Simulation summary

Compound & Case & Functional & Result \\
\hline
transition state for diffusion of B into the Al-terminated θ-CuAl2(001) surface & 1.4 boron atoms nm⁻², on the path linking the energetically preferred shallow (≤ 2.15 Å) and deeper (2.15–4.3 Å) subsurface positions & rev-vdW-DF2 & B vib. freq. (fixed host, lower of 2 modes ⊥ to path) 401 cm⁻¹; upper transverse-mode frequency of boron in the rigid-lattice approximation 604 cm⁻¹ \\
B_ad on the (0001) face of Ru & B at 1.7 at./nm², strongest binding site & rev-vdW-DF2 & lowest of the three vibrational frequencies of B (host atoms fixed) 430 cm⁻¹; frequency ν of the second stiffest of the three localized B modes with the host held fixed 432 cm⁻¹; B vibrational frequency (highest of three modes, frozen lattice) 571 cm⁻¹ \\
transition-state structure for B diffusing into CoSi(100) (Co/Si termination) & boron coverage 1.3 nm⁻², connecting the most favorable sites on the surface and at most 2.15 Å beneath it & rev-vdW-DF2 & B vib. freq. (fixed host, lower of 2 modes ⊥ to path) 594 cm⁻¹; upper transverse-mode frequency of boron in the rigid-lattice approximation 798 cm⁻¹ \\